Calculated properties

- amorphous In-Ga oxide (In:Ga = 1:5), O atom (of a hydroxyl; neighbours Ga at 2.00 Å (which has 5 O), In at 2.22 Å (6 O), In at 2.32 Å (5 O); H at 0.991 Å; 0.99 Å from the defect) at interstitial H (charge +1; as a hydroxyl; nearest metals Ga at 2.5 Å, Ga at 2.6 Å, In at 2.8 Å, Ga at 2.8 Å and In at 2.9 Å), 1 eV broadening, energy scale calibrated to ZnO's measured peak: r2SCAN with a full core hole (remark: not checked against measurements; a learned potential made the glass) absolute height of the 1st of 3 peaks in the oxygen K-edge absorption spectrum 0.82 Mb, σ_abs at O K-edge peak 2 of 3 1.18 Mb, peak absorption cross section σ_peak at the oxygen K edge (3rd peak out of 3) 1.35 Mb
- amorphous oxide with a metal composition of In:Ga:Zn = 1:2:1, O atom (bonded to 1 Ga and 3 Zn; 3.68 Å from the defect) at an O vacancy (charge +2; the missing O was bonded to 1 In, 2 Ga and 1 Zn; nearest metals In at 2.2 Å, Ga at 2.3 Å, Ga at 2.3 Å, Zn at 2.4 Å and Ga at 3.2 Å): LAK on r2SCAN geometries (remark: such values missed their lab check; a learned potential made the glass; includes a lasting rearrangement of the glass) ¹⁷O quadrupolar coupling constant C_Q -3.23 MHz
- interstitial Si near the interface of SiO2 on Si(001) (model 3), 1.0 Å into the amorphous SiO2 from interface 1, bonded to 3 O at charge +2, bonded to 1 H + 3 Si at charge 0, Fermi level at the VBM of Si, against Si: HISS (remark: one site in one model; not checked against measurements) E_f (q = +2) 2.38 eV
- amorphous oxide with a metal composition of In:Ga:Zn = 3:2:1, In atom (bonded to 5 O; 2.64 Å from the defect) at interstitial H (charge -1; as a hydroxyl; nearest metals In at 2.6 Å, Ga at 2.6 Å, In at 2.6 Å, In at 2.6 Å and Ga at 2.9 Å): r²SCAN (remark: such values missed their lab check, which had only other elements; a learned potential made the glass; it may ionize in a larger cell; metals trap two of the electrons, and in HSE06 such forms are almost never as stable as charge +1) nuclear quadrupole interaction constant C_Q(¹¹⁵In) 174 MHz, EFG asymmetry parameter η 0.32